First-principles data

transition-state theory on rev-vdW-DF2//r2SCAN+rVV10 (no better than guessing on published processes) predicts that the initial uptake of (2,4-dimethylpentadienyl)(ethylcyclopentadienyl)ruthenium with no inhibitor on clean Ru(0001) compared with amorphous TiO2 with an OH density of 4.1 nm⁻² (precursor gas at 10 Pa) (remark: this method missed its lab check on sticking probabilities; first steps on ideal surfaces, not a film's selectivity; one patch of a glass that a learned potential made; this approach missed its lab check on selectivity; uptake on Ru(0001) may be too high; uptake on TiO2 may be too low) has a lg of the substrate-to-substrate uptake rate ratio, Ru(0001) divided by TiO2, T = 250 °C of 5.4 and a lg of the substrate-to-substrate uptake rate ratio, Ru(0001) divided by TiO2, T = 350 °C of 4.5.
r2SCAN meta-GGA gives V_Ca on Ca-terminated C15-Al2Ca(311) (bulk-terminated, minimum-surface-energy termination) (remark: this method missed its lab check on pure metals' adatoms; its lowest form is Al vacancy plus Al on Ca's site; a lower path may exist; this ideal face wouldn't be stable in equilibrium) a barrier height for migration along the [0-11] direction of 1.15 eV, a diffusion activation energy parallel to [0-11], including the defect formation energy, for the stoichiometric crystal at 300 °C of 2.01 eV and a ΔE_mig (∥ [0-11], relative to lowest metastable state on path) of 1.09 eV.
PBE0-D3(BJ) predicts that the gas-phase reaction Zn(C2H5)Cl → ZnCl + C2H5 (remark: not checked against measurements) has a reaction enthalpy at 298 K of 275.4 kJ/mol and a reaction entropy change, ΔSr, at 298 K and 1 bar of 169 J/(mol K).
PBE0-D3(BJ)//ωB97X-D3(BJ) gives the gas-phase dissociation InMeEt → InEt + CH3 (remark: not checked against measurements) a ΔE_diss(0 K) of 1.17 eV.
transition-state theory on rev-vdW-DF2//r2SCAN+rVV10 gives the etch step (*Si)2(*SiH)SiF + HF(g) + NH3(g) → (*Si)(*SiH)SiF2 + *SiH + NH3(g) (HF breaking the Si-Si back bond, with NH3 as the proton's relay) on Si(100)-(2×1):H with one H on each dimer atom (1.18 nm² slab cell) (remark: r2SCAN+rVV10 missed its lab check on barriers) a log10 of the rate coefficient in s⁻¹ for crossing the activation barrier from the adsorbed state, 25 °C of -0.4, a log10 of the rate coefficient in s⁻¹ for crossing the activation barrier from the adsorbed state, 250 °C of 5.1 and a log10 of the rate coefficient in s⁻¹ for crossing the activation barrier from the adsorbed state, 600 °C of 8.1.
optB88-vdW//rev-vdW-DF2 gives splitting of chemisorbed SiCl4 into adsorbed SiCl3 and a chlorine adatom on Si-terminated Mo3Si(110) (remark: the same calculation in rev-vdW-DF2 missed its lab check; DFT didn't follow the whole path) an energy barrier for the surface reaction from the adsorbed initial state of 0.33 eV and an ETS relative to the gas-phase reactant of -0.21 eV.
HSE06 hybrid DFT gives W in an interstitial position (W_i) in monoclinic HfO2 (P21/c) (charge +1, spin 1/2, about C1 symmetry, nucleus: O with 3 Hf at 2.03 to 2.12 Å, 2.93 Å from the atom with the most spin) a PAW-sphere p spin population of the atom of 0.018 electrons.
r2SCAN+rVV10 predicts that HfI4 adsorbed on bare RuAl(110) (coverage 1.00 per nm², intact) (remark: partly dissociated, with a bond stretched by over 18%) has a shortest adsorbate–surface Hf–Al distance of 2.97 Å, a shortest adsorbate–surface I–Ru distance of 2.85 Å, a shortest adsorbate–surface I–Al distance of 2.83 Å, a shortest adsorbate–surface Hf–Ru distance of 2.52 Å and a largest Δr(Hf–I) upon adsorption of 0.617 Å.
HSE06 hybrid DFT gives Cu in an interstitial position (Cu_i) in monoclinic B4C (Cm) (remark: a lower state may be missing; a further charge may be stable; this method missed its lab check) a highest stable charge q of 1 e and a lower limit of the stable charge states of -1 e.
LDA on r2SCAN+rVV10 geometries predicts that an unsupported 6-cation-layer Hf0.5Zr0.5O2 (001) slab cleaved from the tetragonal P42/nmc phase (indexing cell: 3.6 × 3.6 × 5.2 Å, cation order: alternating Hf/Zr planes, HCl coverage: 1 per 26 Å² cell on each face) (remark: not checked against measurements) has an energy of the uncleaved crystal above the bulk monoclinic phase (space group P21/c) of 84.5 meV per cation.
optB88-vdW//r2SCAN+rVV10 gives MoO2Cl2 adsorbed on a full inhibitor layer of (dimethylamino)trimethylsilane (bound by SiMe3(NMe2) + H* → SiC3H9* + C2H7N; 3.4 per nm²), less one molecule per cell, on a-InGaZnO4 slab with 6.9 surface OH per nm² (in-plane cell area 1.16 nm²) (remark: not checked against measurements; one patch of a glass that a learned potential made; the slab has a lower form) an adsorption energy for molecular (undissociated) adsorption, negative if favourable of -1.37 eV.
PBE0-D4//rev-vdW-DF2 gives solid Hf(C4H9Se)2(C5H5)2 (C4H9Se has SMILES CC(C)(C)[Se-]) (molecular crystal, space group P41212, 4 formula units per primitive cell, hypothetical packing copied from the Zr analogue) (remark: the same calculation in rev-vdW-DF2 missed its lab check on differences between like compounds; melting and decomposition are ignored; this method overstates metal-organics' vapor pressures, on average over tenfold) a base-10 logarithm of the vapor pressure in Pa at 25 °C of -3.2, a base-10 logarithm of the vapor pressure in Pa at 150 °C of 2.8, a base-10 logarithm of the vapor pressure in Pa at 200 °C of 4.3, a base-10 logarithm of the vapor pressure in Pa at 250 °C of 5.6 and a temperature at which the vapour pressure of the solid reaches 1 Torr of 403 K.
B2GP-PLYP-D3(BJ)//ωB97X-D3(BJ) gives the WBr4 + O⁺ + 2e⁻ channel in the electron ionization of gas-phase WOBr4 (remark: not checked against measurements) a 0 K thermochemical threshold energy of 19.86 eV.
r2SCAN + harmonic transition-state theory gives a Si dangling bond (backed by three Si, a centre of the Pb family) near the interface of SiO2 on Si0.75Ge0.25(110) strained to Si (0.9 Å into the Si0.75Ge0.25 from interface 1, total charge 0, reaction: Si• + H2O → Si-OH + H) (remark: one path at one site in one model; the bonds that change differ from those named; the released atom ends up bonded, not free; only H's modes are counted; no tunnelling; not checked against measurements) a kinetic isotope effect on the reverse rate constant, kH/kD, at 125 °C of 2.8 and a kinetic isotope effect on the reverse rate constant, kH/kD, at 400 °C of 1.9.
r2SCAN+rVV10 gives Mo(NtBu)2(NMe2)2 adsorbed on bare Mo(110) (molecularly adsorbed at 0.65 per nm²) (remark: at best metastable, as a reacted form is lower in r2SCAN+rVV10) a deformation energy of the substrate of 1.19 eV, a molecular deformation energy on adsorption of 6.62 eV, an adsorbate-surface interaction energy E_int at the adsorbed geometry of -13.09 eV and a non-local van der Waals contribution to the adsorption energy of -1.77 eV.
HSE06 (relaxed in HSE06) gives interstitial F in amorphous In-Ga-Zn oxide (In:Ga:Zn = 5:1:3) (at a site where it rests at charge -1 as a fluoride ion, with F bonded to Ga at 1.99 Å, In at 2.21 Å, Fermi level at the conduction band minimum, against ½F2) (remark: a learned potential made the glass; not checked against measurements; one site in one model) a defect formation energy, q = -1 of -2.82 eV.
r2SCAN+rVV10 gives the reaction Si-N + H2 → Si-H + H-N of one molecule with one Si-N bond in hydrogenated amorphous silicon carbonitride (SiCN:H) with 39% H (modelled as Si36N22C28H54) (at one 1.79 Å bond picked for a low transition state, with the attacked Si bonded to 1 N and 3 C, and the leaving N to 3 Si at angles of 106° and 115° to the bond, at the transition state) (remark: the glass is a bond-switching model; other bonds change too; the highest of 2 saddles) a Si–N distance (attacked atom to leaving atom) of 1.96 Å, a distance between the attacked Si and the attacking H of the molecule of 2.31 Å, a distance of the transferred hydrogen from the incoming molecule's attacking hydrogen of 1.64 Å and a distance between the leaving N and the transferred H of 1.04 Å.
LAK on r2SCAN geometries predicts that a Ga atom (bonded to 5 O; 3.10 Å from the defect) at interstitial H (charge +1; as a hydroxyl; nearest metals Ga at 2.4 Å, Ga at 2.6 Å, Ga at 2.6 Å, Ga at 3.1 Å and Ga at 3.4 Å) in amorphous Ga2O3 (remark: such values missed their lab check; a learned potential made the glass; includes a lasting rearrangement of the glass) has a ⁷¹Ga quadrupole coupling constant (C_Q) of -16.1 MHz.
harmonic transition-state theory on rev-vdW-DF2 predicts that decomposition of adsorbed SiCl2CH3 to adsorbed CH3 and adsorbed SiCl2 on the Ir(111) surface (remark: this method missed its lab check on barriers) has a log10(kf/s⁻¹) at 200 °C of 5.8, a log10(kf/s⁻¹) at 300 °C of 6.9, a log10(kf/s⁻¹) at 400 °C of 7.7 and a log10 kb (s⁻¹ per site, unit coverages) at 300 °C of 4.7.
scalar-relativistic CCSD(T) predicts that a neutral Li atom interacting with a neutral Y atom in vacuum (lowest state found, referenced to the free atoms) (remark: not checked against measurements) has a pair interaction energy at an interatomic distance of 0.1 Å of 8118.4 eV, a pair interaction energy at an interatomic distance of 0.125 Å of 5621.4 eV, a pair interaction energy at an interatomic distance of 0.15 Å of 4068.0 eV, a pair interaction energy at an interatomic distance of 0.2 Å of 2352.9 eV, a pair interaction energy at an interatomic distance of 0.25 Å of 1513.5 eV and a pair interaction energy at an interatomic distance of 0.3 Å of 1048.8 eV.
rev-vdW-DF2 gives the elementary step CH3CH2CH2CH2* → CH3CH2CH2CH* + H* over the silicon-terminated (021) facet of C49-phase TiSi2 (axis convention a < c < b) (remark: this method missed its lab check) an energy barrier for the surface reaction from the adsorbed initial state of 0.94 eV.
PBE0-D3(BJ)/SMD//B3LYP-D4 predicts that the aqueous cleavage of the Y-O bond of Y(OH)2(H2O)-OSi(OH)3 (a cluster model of a silicate of Y) by H3PO4 (3 further explicit waters, etchant at 1 mol/L, an alternative to the lowest path found, a path on which the metal first binds the new group) (remark: this method missed its lab check; the metal has fewer neighbors than in many solids, so may react far more easily than its film; the metal may hold too few waters; ωB97M-V's barriers on metals are below measured ones; forms with a further bridge, which can be much lower, were left out) has a largest free energy barrier at 25 °C measured from the reactants or any preceding minimum of 48.5 kJ/mol.
r2SCAN on r2SCAN+rVV10 geometries gives the adsorbed product of the step O-Hf(NEtMe)3* + H2 → O-HfH(NEtMe)2* + HNEtMe (earlier: Hf(NEtMe)4 binds at O-H and loses NEtMe as HNEtMe) on α-cristobalite SiO2(101) with 4.9 Q³ silanols/nm² (adsorbed at an areal density of 0.61/nm²) (remark: the product may have lower forms) a ΔE_vac relative to the adsorbate-free surface of -0.32 eV.
detailed balance with unit sticking on r2SCAN+rVV10//rev-vdW-DF2 gives Al(CH3)Cl2 adsorbed on the Cu(111) surface (remark: the same calculation in rev-vdW-DF2 missed its lab check on binding energies) a log10 of the thermal desorption rate constant k_des in s⁻¹ at 200 °C of 0.5, a log10 of the thermal desorption rate constant k_des in s⁻¹ at 300 °C of 3.2 and a log10 of the thermal desorption rate constant k_des in s⁻¹ at 400 °C of 5.2.